Computed values

Formula & Space group & Case & Functional & Result & experiment \\
\hline
HfZrMoN3 (hafnium zirconium molybdenum nitride) & P-6m2, no. 187 & neutral nitrogen vacancy (next to 3 Hf and 3 Zr), 48-atom cell, from the pure elements & PET-OMat-S (machine-learned potential) & defect formation enthalpy ΔHf 3.32 eV & - \\
intermetallic Ag6Al(001) slab & C2/m, no. 12 & 12.6 Å film & r2SCAN & surface energy per unit area 1.11 J m⁻² & - \\
Tl2PdBr4 (thallium palladium bromide) & P4/mmm, no. 123 & - & DSH & calculated HOMO-LUMO energy gap ΔEHL 2.760 eV & - \\
Mn7Fe & Fm-3m & neutral Fe-on-Mn antisite (next to 12 Mn), 32-atom cell & PBEsol & average nearest-neighbor outward relaxation at the defect site -0.007 Å; largest displacement magnitude among host-lattice atoms 0.007 Å & - \\
ZrOTe & P4/nmm, no. 129 & - & HSE06+D3 & a 3.626 Å; length of lattice vector c 9.029 Å; D_calc 6.571 g/cm^3; mean distance to the closest neighbouring atom 2.465 Å; average bond length from Te to its 12 closest atoms 3.352 Å & - \\
InSiTe3 & P-31m, no. 162 & - & HSE12s & calculated largest gap near EF 1.015 eV; calculated HOMO-LUMO energy gap ΔEHL 1.015 eV & - \\
yttrium orthoscandate & Imma, no. 74 & barium incorporated on the yttrium sublattice, 25% Ba & HSE06 & calculated largest gap near EF 3.961 eV; calculated HOMO-LUMO energy gap ΔEHL 1.263 eV; net spin magnetic moment per cell 1 Bohr magnetons; largest atomic spin magnetic moment 0.780 Bohr magnetons & YScO3 (amorphous): band gap 6.0 eV (film) \\
Ca2Pt3CuAl4 & C222 & Cd substituting for Al (site 1 of 3), 1 in 12 & r²SCAN+rVV10 & DOS within ~0.4 eV of EF 0.440 states/eV per atom & - \\